DFT results

trigonal CdZnS2 [P3m1]
functional: HSE06@PBE
calculated smallest direct gap: 2.379 eV

tetragonal GeSnO2 [P4mm]
functional: rVV10
remark: without LO-TO splitting
top optical phonon: 443 cm⁻¹